Within DFT-r2SCAN, indium oxide (In₂O₃) (R3̄) is found to have an average electron effective mass of 0.21 m₀. Experimentally, In2O3 (cubic, Ia-3) has an electron mass of 0.3 m_e.
InAlGa2S6 (Cm) was studied in DFT-PBEsol, where its average electron effective mass equals 0.17 m₀.
Within PBEsol+D3(BJ), α-cuprous aluminum tetrachloride is found to have an average electron effective mass of 0.40 m₀.
Within SCAN, RbLi2Sb (Fm-3m) is found to have an average electron effective mass of 0.42 m₀.
Within DFT-PBE, ZnSiO3 (Cm) is found to have an average electron effective mass of 0.32 m₀.
Sc3Ga2N5 (C2/m) (-1.5% biaxial strain in the (001) plane) was studied in WC (remark: doubtful), where its average electron effective mass equals 0.41 m₀.
Within revPBE, ordered Ba₂Zr₀.₅Ti₀.₅SnO₆ (I4/mmm) (+2% isotropic strain within the (100) plane) is found to have an average electron effective mass of 0.30 m₀.
BaSrPt2O6 (P-6m2) was studied in optB88-vdW, where its average electron effective mass equals 0.90 m₀.
Within vdW-DF, In₂AlPAs₂ (Cm) (ε = +1.6% along [010], all other strain components zero) is found to have an average electron effective mass of 0.07 m₀.
Within DFT-PBEsol, Sr2GaSbO6 (Fm-3m) is found to have an average electron effective mass of 0.19 m₀.
ordered In₀.₅Al₀.₅P (P3m1) (constrained to the InGaP₂ lattice) was studied in DFT-r2SCAN, where its average electron effective mass equals 0.38 m₀.
Within rVV10, germanium monosulfide (GeS) (Pnma) (constrained to the GeSe lattice) is found to have an average electron effective mass of 0.34 m₀.
CsCNS (Pnma) (+2.4% [010]/[001] shear strain) was studied in PBEsol+D3(BJ), where its average electron effective mass equals 0.88 m₀.
KScSn₂O₆ (Amm2) was studied in TPSS, where its average electron effective mass equals 0.24 m₀.
Within GLLB-SC, ordered Sn₀.₇₅Si₀.₂₅C (P4̄3m) is found to have an average electron effective mass of 0.26 m₀.
Within revPBE, a freestanding sheet of lead sulfide (PbS) is found to have an average electron effective mass of 0.15 m₀.